Computed values

Crystal; Space group; Functional; Magnetic moment [μB per atom]
monoclinic Fe₂Pt₃Ni₃; Cm, no. 8; r2SCAN meta-GGA; 1.12